DFT results

compound  space group  theory  result  measured
rock-salt ZrC  Fm-3m  DFT-PBEsol  crystallographic density D_x 6.740 g/cm³; mean distance to the closest neighbouring atom 2.334 Å; lattice parameter a 4.668 Å; ⟨d_NN⟩ (Zr site, 6-fold coordination) 2.334 Å  density = 6.7 g/cm³ (ceramic, bulk density), a = 4.689 Å (NaCl type)
PtCdSeTe  P4/mmm  DFT-r2SCAN  crystallographic density D_x 9.592 g/cm³; mean distance to the closest neighbouring atom 2.790 Å; lattice parameter a 3.945 Å; lattice parameter c 5.718 Å; ⟨d_NN⟩ (Cd site, 6-fold coordination) 2.813 Å  -